When Cs2SrF4 (I4/mmm, tetragonal) is calculated with HSE (remark: doubtful: it includes the strain energy of another functional's geometry), the energy of formation is -3.30 eV/atom. We ran MACE-MPA-0 (machine-learned potential) on MgPt4PdSb (P4/mmm) and found that its energy of formation is -0.51 eV/atom. When Hg2Pb2SSe3 (P3m1) is calculated with r²SCAN, the energy of formation is -0.34 eV/atom. When Ta5W3N6 (C2/m) is calculated with GGA-PBEsol, the energy of formation is -0.79 eV/atom. When HfTi3WC5 (R3m, rhombohedral) is calculated with OFR2, the energy of formation is -0.85 eV/atom. We ran r²SCAN on NaCa3Ta2O9 (P-3m1, trigonal) and found that its energy of formation is -2.81 eV/atom. When sillenite Bi12TiO20 is calculated with HSE, the energy of formation is -1.36 eV/atom. When Cd2SnSiAs4 (Ama2, orthorhombic) is calculated with PET-OMAD-S (machine-learned potential), the energy of formation is -0.06 eV/atom. We ran RPA@r²SCAN on RuTeSe (P2/m) and found that its energy of formation is -0.38 eV/atom. When TaMoCo8Al2 (P3m1, trigonal) is calculated with GGA-PBEsol, the energy of formation is -0.19 eV/atom. When Sr3Al3Ge2TaO14 (P321, trigonal) is calculated with r²SCAN, the energy of formation is -2.99 eV/atom. When CaAg6Si2 (P4/mmm, tetragonal) is calculated with PET-OMAD-S (machine-learned potential), the energy of formation is -0.17 eV/atom. When Ni2AgRu4 (Imm2, orthorhombic) is calculated with SevenNet-0 (machine-learned potential), the energy of formation is 0.22 eV/atom. When SnSTe (P2/m) is calculated with SCAN+rVV10, the energy of formation is -0.23 eV/atom. We ran GGA-PBEsol on ordered AlP0.5As0.5 (P1, triclinic) and found that its energy of formation is -0.50 eV/atom. When PtRu2NiGe4 (Pm) is calculated with r²SCAN+rVV10 (remark: doubtful: it includes the strain energy of another functional's geometry), the energy of formation is -0.33 eV/atom. We ran r²SCAN+D3(BJ)-ATM+SOC on Sc4SnSbTe2 (P2/m, monoclinic) (remark: doubtful: it includes the strain energy of another functional's geometry) and found that its energy of formation is -1.17 eV/atom. We ran GGA-PBEsol on VCo2 (Fd-3m, cubic) and found that its energy of formation is -0.06 eV/atom. We ran GGA-PBEsol on Bi2HfN2S2 (I4/mmm, tetragonal) and found that its energy of formation is -0.49 eV/atom. When YLu2Au3 (P4/mmm, tetragonal) is calculated with PET-OMAD-S (machine-learned potential), the energy of formation is -0.86 eV/atom. We ran r²SCAN on RbMgBiCl6 (P312) and found that its energy of formation is -1.75 eV/atom. When HfZrMo2N4 (P3m1, trigonal) is calculated with rev-vdW-DF2, the energy of formation is -0.87 eV/atom. We ran r²SCAN on VPtS3Se (P3m1) (spins ferromagnetic) (remark: doubtful: it includes the strain energy of another functional's geometry) and found that its energy of formation is -0.67 eV/atom. We ran LDA on Ti3VC2P2 (P-3m1, trigonal) (remark: doubtful: it includes the strain energy of another functional's geometry) and found that its energy of formation is -1.07 eV/atom.